Calculated properties

SnSi3O8 (Immm)
functional: GGA-PBE
hole conductivity effective mass (directional harmonic mean): 1.397 m0

monoclinic PdNi5 (C2/m, No. 12)
functional: MEAM (force field)
Voigt–Reuss–Hill shear modulus: 79.85 GPa
Young's modulus E in the Hill approximation: 209.8 GPa
ν_VRH: 0.314
polycrystalline P-wave velocity: 5.573 km s⁻¹
transverse elastic wave velocity in the polycrystal: 2.905 km s⁻¹
θD from the mean sound velocity: 426.3 K

YScFe4 (F-43m)
functional: r²SCAN
electronic density of states near the Fermi level (within about 0.4 eV): 0.688 states/eV per atom
spin polarisation near the Fermi level: -32.05 %
largest on-site spin moment: 2.251 μ_B

orthorhombic SrZrTe6 (Amm2, No. 38), two-dimensional crystal, 1 layer thick
functional: PBE+D3(BJ)
⟨dNN⟩: 3.070 Å
thickness d from the bottommost to the topmost atom: 9.167 Å
unit cell dimension a: 4.304 Å

willemite-II silicon nitride (I-43d, No. 220), In_Si center, 1 out of 12
functional: PBE+D3(BJ)
theoretical largest eigenvalue gap in the neighborhood of the Fermi level: 3.806 eV
theoretical HOMO-LUMO energy gap ΔEHL: 0.000 eV
observed: undoped Si3N4 (amorphous): band gap 5.0 eV (stoichiometric)

wurtzite AlP (P63mc)
functional: LDA
formation energy: -0.63 eV/atom
observed: AlP (F-43m): formation enthalpy -166.5 kJ/mol, or -0.8628 eV/atom (single crystal, 298 K)

orthorhombic NbWCN (Pmm2, No. 25)
functional: r²SCAN
unit cell dimension a: 2.852 Å
cell parameter along the b axis: 2.937 Å
c-axis length: 5.104 Å

Ga3Al3AsP5 (Cm)
functional: HSE06
remark: doubtful: it includes the strain energy of another functional's geometry
E_mix (ref. GaAlAs2 and GaAlP2, both Cm): 0.649 meV per atom